Simulation summary

## amorphous InGaZnO4, O atom (neighbours Ga at 1.81 Å (which has 3 O), Zn at 1.99 Å (4 O), In at 2.16 Å (6 O); 1.86 Å from the defect) at an O vacancy (charge +1; the missing O was bonded to 2 Ga and 1 Zn; nearest metals Ga at 1.7 Å, Ga at 1.8 Å, Zn at 2.0 Å, In at 3.7 Å and Zn at 3.8 Å)
HSE06 on r²SCAN geometries results
remark: not checked against measurements; a learned potential made the glass; this form is never the stable one in HSE06
one-third of the trace of the ¹⁷O hyperfine tensor: -109 MHz
smallest-magnitude ¹⁷O A-tensor principal component: -92.0 MHz
oxygen-17 principal hyperfine parameter A of intermediate magnitude: -92.0 MHz
largest-magnitude ¹⁷O A-tensor principal component: -142 MHz